m-hafnium oxide, point defect La_Hf, charge +2, spin 3/2, about C1 symmetry, nucleus: O with 1 O at 2.09 Å and 4 Hf at 2.20 to 2.45 Å, 8.04 Å from the atom with the most spin | DFT-HSE06 (remark: a lower, rearranged state exists) | Np↑ − Np↓ in the atom's PAW sphere: 0.389 electrons
h-boron nitride (P6₃/mmc), nearest-neighbor N_B–V_B pair, at the measured lattice, charge +1, spin 1, about C2v symmetry, nucleus: N with 2 N at 1.36 to 1.39 Å, part of the defect and with the most spin, mean of 2 alike | DFT-HSE06 | Np↑ − Np↓ in the atom's PAW sphere: 0.443 electrons
wurtzite aluminum nitride (P6₃mc), nearest-neighbor Be_Al–Ge_Al pair, charge +1, spin 1/2, about C1 symmetry, nucleus: N with 3 Al at 1.88 to 1.89 Å, with the most spin | DFT-HSE06 | Np↑ − Np↓ in the atom's PAW sphere: 0.488 electrons
monoclinic ZrO2 (P21/c), Sc on Zr's site next to a vacancy of O, charge +2, spin 1/2, on the O site with 3 Zr at a mean 2.09 Å, about C1 symmetry, nucleus: O with 2 Zr at 2.05 to 2.18 Å and 1 Sc at 2.11 Å, 2.51 Å from the atom with the most spin | DFT-HSE06 | Np↑ − Np↓ in the atom's PAW sphere: 0.103 electrons
alpha-Al2O3 (R-3c), Mg on Al's site next to Zn on Al's site, charge -1, spin 1/2, about C1 symmetry, nucleus: O with 2 Al at 1.86 to 1.97 Å, 1 Mg at 1.98 Å and 1 Zn at 2.08 Å, with the most spin | DFT-HSE06 (remark: HSE06, which gave the structure, may spread the hole too far) | Np↑ − Np↓ in the atom's PAW sphere: 0.459 electrons
bixbyite indium oxide (Ia3̄), nearest-neighbor Ga_In–Ga_In pair, charge +1, spin 1/2, on the In site with 6 O at a mean 2.18 Å and the In site with 6 O at a mean 2.19 Å, about C1 symmetry, nucleus: O with 4 In at 2.13 to 2.27 Å, 2.65 Å from the atom with the most spin | DFT-HSE06 | Np↑ − Np↓ in the atom's PAW sphere: 0.071 electrons
rutile GeO2 (P42/mnm), Fe on Ge's site, charge +1, spin 3/2, about D2h symmetry, nucleus: O with 1 Fe at 1.84 Å and 2 Ge at 1.90 to 1.97 Å, 1.84 Å from the atom with the most spin, mean of 4 alike | DFT-HSE06 | Np↑ − Np↓ in the atom's PAW sphere: 0.023 electrons
rock-salt magnesium oxide, point defect Mn_Mg, charge +1, spin 2, about D4h symmetry, nucleus: O with 5 Mg at 2.08 to 2.10 Å and 1 Mn at 2.16 Å, 2.16 Å from the atom with the most spin, mean of 2 alike | DFT-HSE06 | Np↑ − Np↓ in the atom's PAW sphere: 0.060 electrons